With ωB97M-V/SMD//B3LYP-D4 with no outer waters, we obtain for [Cd(C2O4)(OH)(H2O)2]− in water (distorted trigonal bipyramidal, singlet, ligand bound by 2 carboxyl O; ligand, in any protonation state: oxalate) a smallest Cd–O_carboxyl WBI of 0.11, a highest Cd–O(carboxyl) Wiberg bond order of 0.13, a Wiberg bond index (WBI) between Cd and the hydroxo ligand of 0.27 and a Cd–OH₂ bond order (Wiberg) of 0.08.